Simulation summary

Calculations on NaYPo2 (space group P-3m1) with r²SCAN+rVV10 yield a magnetic moment per atom of 0.00 μ_B/atom.

With our DFT code (r²SCAN), we obtain for GaN, doped with 10^17.8 cm⁻³ Mg, grown at 1380 °C with anion share 1 and 10^0 bar of hydrogen, annealed at 1100 °C (remark: hydrogen from H2 or its compound with the anion, whichever gives it the lower chemical potential) a Fermi energy at 300 K of 0.180 eV and an acceptor level EA of 0.218 eV.

With DFT (r2SCAN), we obtain for ErNi2As2 (space group I4/mmm) an E_form of -0.80 eV atom⁻¹.

Calculations on TbNi4Si (space group Cmmm) with DFT (r2SCAN) yield an E_form of -0.60 eV atom⁻¹.

Calculations on Pt on P on 3-plane GaP on Si(110) with our DFT code (LDA) yield an electron SBH of 0.815 eV, a log10 of the gap-state density at midgap of 13.32 per eV and cm² and a work of separation W_sep of 2.05 J/m^2.

With DFT-PBEsol, we obtain for knock-on displacement of Al in GaAs at a strain of +0.3% a formation energy of the Frenkel defect of 4.00 eV.

Calculations on K2H2TeO5 (space group P-1) (gap: HSE06) with the Bethe-Salpeter equation (on r²SCAN's bands) yield a BSE-calculated electron–hole binding energy of the lowest-lying spin-singlet exciton of 1.793 eV, an E(first bright exciton) − E(S1) of 698 meV, a total oscillator strength of the lowest bright exciton of 0.17 per nm³, an oscillator strength f of the lowest-energy bright exciton, maximized over light polarization of 0.5 per nm³ and an E(S1) − E(T1) of 279.2 meV.

With DFT (r2SCAN), we obtain for cubic Laves phase CaIr2 an E_form of -0.53 eV atom⁻¹.

Calculations on V5Sb4 (space group I4/m) (no spin) with DFT (r2SCAN) yield an E_form of -0.17 eV atom⁻¹.

Calculations on Ba3CaNd8Pd4O20 (space group Aea2) (non-spin-polarized) with DFT (r2SCAN) yield a mean atomic volume of 14.9 A^3/atom.

Calculations on CsIr2Sb2 (space group I4/mmm) with DFT (r2SCAN) yield a magnetic moment per atom of 0.00 μ_B/atom.

Calculations on CsTaO3 (space group R-3) with rev-vdW-DF2 yield a magnetic moment per atom of 0.00 μ_B/atom.

With DFT (r2SCAN), we obtain for ThGeSb (space group P4/nmm) a mean atomic volume of 27.3 A^3/atom.

With DFT (r2SCAN), we obtain for LuHfF7 (space group P42mc) an E_form of -4.17 eV atom⁻¹.

With r²SCAN+rVV10, we obtain for the (0 0 1) surface of RbIn3Br4 (space group Pmmn) an IP of 5.26 eV.

Calculations on BaH2 (space group P63/mmc) with DFT (r2SCAN) yield a ρ of 4.52 g/cm3, an energy relative to competing phases of 20 meV atom⁻¹ and an E_coh of 2.85 eV atom⁻¹. Experiment gives BaH2 (orthorhombic, Pnma) a density of 4.16 g/cm³ (298 K).

With DFT (r2SCAN), we obtain for Zr2Ga3 (space group Fdd2) a computed bandgap of 0.00 eV.

With DFT (r2SCAN), we obtain for TiN: the TiN(001) surface with 2 Cl and 1 H added, and 1 Ti removed, structure 2eeb20 a net change in energy since the start of -0.99 eV.

Calculations on SmHo2Ni2 (space group C2/m) with DFT (r2SCAN) yield a mean atomic volume of 22.4 A^3/atom.

Calculations on the (0001) surface of Ga4Te (space group P-3m1) with DFT (r2SCAN) yield a work function Φ of 4.59 eV.

Calculations on rutile CrO2 (space group P42/mnm) with r²SCAN+U yield a magnetic moment per atom of 0.67 μ_B/atom. Measurements on it find a saturation moment per atom of 0.67 μB (rutile, 0 K).

Calculations on zinc-doped CuGaSe2 with a dopant concentration of 10^19 cm⁻³, grown at 800 °C with anion and copper shares of 1 and 1 respectively with VASP (PBEsol) (remark: a lower limit) yield a log10 dopant solubility [cm^-3] of 21.50.

With an optimally tuned hybrid with spin-orbit coupling, we obtain for Sr2La3H13 (space group C2) a computed bandgap of 3.05 eV.

With HSE (33% exact exchange) defect energies in mass action, we obtain for GaSb, doped with 10^19.72 cm⁻³ Be, grown at 700 °C with anion share 0.8 a log₁₀(p/cm⁻³) of 19.72, a log10 of the compensating charge density in cm⁻³ of 16.46, a log10 dopant solubility [cm^-3] of 20.20 and a dopant supersaturation of -0.246 eV.